amorphous In-Ga-Zn-O (In:Ga:Zn = 3:2:1), O atom (bonded to 3 In and 1 Ga; 3.65 Å from the defect) at an O vacancy (charge 0; the missing O was bonded to 3 In and 1 Ga; nearest metals In at 1.9 Å, In at 2.1 Å, In at 2.4 Å, Ga at 2.4 Å and Ga at 3.7 Å) by LAK on r2SCAN geometries (remark: such values missed their lab check; a learned potential made the glass; it may ionize in a larger cell) => nuclear quadrupole coupling constant C_Q of ¹⁷O 5.19 MHz
bare Ir(111), surface Ir atom (bonded to 9 Ir, and to C of the adsorbate; 0.2 Å above the adsorbate-free surface's top heavy atom) beside the adsorbed product of the step W(CO)6 → W(CO)5* + CO*, coverage 0.98 per nm² by RPBE ΔSCF on r2SCAN+rVV10 geometries (remark: its lab check passed, but had no case like this; the product may have lower forms) => Ir 4f7/2 binding energy (referenced to the Fermi level, calibrated to one measured line) 61.01 eV, ΔEB(Ir 4f7/2) relative to the substrate line 0.20 eV
Sc adatom on free-standing 1T-phase PtSe₂ monolayer with a single Pt monovacancy by r2SCAN+rVV10 (remark: this method missed its lab check; may not be converged; the atom pulls one of the sheet's from its place; a much deeper state that heals the lattice may be missing) => adsorption energy at the most stable site, relative to the isolated atom (positive = bound) 10.29 eV, relative energy of the deepest site (zero: Sc atom in its bulk) -6.09 eV, energy of the lowest-energy site referenced to the adatom on the pristine sheet -5.83 eV
Mo(CO)₆ on the unpassivated, Ti-terminated (111) surface of TiN, molecular adsorption, coverage 1.08 nm⁻² by vdW-DF2 (remark: the same calculation in r2SCAN+rVV10 missed its lab check) => adsorption energy, defined as E(adsorbate/surface) − E(surface) − E(free adsorbate) -7.17 eV
Ti impurity at the coincidence-matched Ir(111)/Ta(110) (bcc) heterointerface, in place of the most compressed Ir, solute density 1 per 0.77 nm², commensurate at 6:5 surface cells, rotated through 19.5°, Ta lattice strained by 0.8% and -1.3% by r²SCAN (remark: not checked against measurements; an idealized interface, with no sites tried inside the Ta) => energy change on moving the solute from a substitutional site in bulk Ir to the segregation site 0.12 eV
SiO₂-covered 4H-SiC(1-100), C atom (bonded to 4 Si at 1.80 to 1.91 Å; 1.8 Å from the defect's centre; 0.3 Å into the 4H-SiC from the interface) at a Si dangling bond (backed by three C) (charge +1; 0.6 Å into the 4H-SiC from the interface) in a stack by PBEsol ΔSCF on HSE06 geometries (remark: atoms' shifts narrowly missed their lab check; one small model of the interface) => C 1s core-level shift (CLS) referenced to the average binding energy inside the 4H-SiC with the defect absent 1.11 eV, initial-state C 1s CLS vs. the mean line of the defect-free 4H-SiC interior 0.97 eV, final-state contribution to the C 1s core-level shift relative to the mean line inside defect-free 4H-SiC 0.14 eV
bare InAs(110) surface, C atom (in CH3; bonded to 3 H, and to In of the surface) of the adsorbed product of the step InMe3 → InMe2* + Me*, areal coverage of 0.64 per square nanometer by r2SCAN ΔSCF on r2SCAN+rVV10 geometries (remark: its lab check passed, but had no case like this; the product may have lower forms) => C 1s BE (vs. E_vac of the adsorbate-free surface, one-point calibration to experiment) 287.77 eV
chlorine transfer from cyclo[C(CH₃)(SiCl)CHCHCHCH]* to the Si-terminated ZrSi₂(021) surface (axes c < a < b), giving cyclo[C(CH₃)(Si)CHCHCHCH]* + Cl* by harmonic transition-state theory on rev-vdW-DF2 (remark: this method missed its lab check on barriers) => log10 of the forward rate constant in s⁻¹ at 200 °C 9.8, log10 of the forward rate constant in s⁻¹ at 300 °C 10.5, log10 of the forward rate constant in s⁻¹ at 400 °C 11.0, log10 of the reverse rate constant in s⁻¹ at 300 °C, per site at unit coverages 1.8
Ru_Ni substitution at the Σ3 (111)[1-10] STGB in CsCl-type NiAl, areal solute density 7.04 atoms/nm² by r²SCAN => min. Ru-Al interatomic distance, d_min 2.51 angstrom, min. Ru-Ni interatomic distance, d_min 2.79 angstrom, Bader partial charge on the Ru solute -2.76 e, change in grain boundary normal expansion with respect to the clean boundary 0.12 angstrom
diamond cubic elemental silicon, nearest-neighbor Ga_Si–Ga_Si pair, M_tot = 0 μ_B at q = 0, M_tot = 1 μ_B at q = -1 by DD-r2SCAN (remark: from an extrapolated curve; such barriers missed their lab check, and real ones can be far lower) => classical electron capture barrier at charge 0 from the configuration coordinate diagram 0.09 eV
C (Fd-3m), Mg on C's site next to O on C's site, in its lowest form at each charge by HSE (remark: the spin is unsure) => trap level Et − Ev (0/−) 2.18 eV, dε(0/-1)/dP, referenced to the VBM 2 meV/GPa, d[EC − ε(0/-1)]/dP 4 meV/GPa
Co diffusion along the (21-31) twin boundary in hcp Ru by GGA-PBEsol (remark: the same calculation in r2SCAN missed its lab check) => Q along [-12-1-3] (formation + migration) 2.50 eV, activation energy including any defect formation (in the plane, perpendicular to [-12-1-3]) 3.05 eV, activation energy difference relative to bulk diffusion, along the easiest direction -2.69 eV, ΔQ + E_seg for the direction of lowest activation energy, with ΔQ = Qgb − Q_bulk -3.19 eV